Simulation summary

formula & space group & theory & valence spin splitting [meV] & valence spin splitting coefficient α [eV Å] & conduction spin splitting [meV] & conduction spin splitting coefficient α [eV Å] \\
\hline
BaPbSi2O6 & Cmcm & r²SCAN + SOC & 0.00 & 0.00 & 0.00 & 0.00 \\